Formula & Symmetry & System & Method & Remark & Cleavage energy Ecl [J/m²] \\
\hline
SnCuO2 & Cm & nanosheet, 2 layers & PBE+rVV10L & doubtful: it includes the strain energy of another functional's geometry & 0.42 \\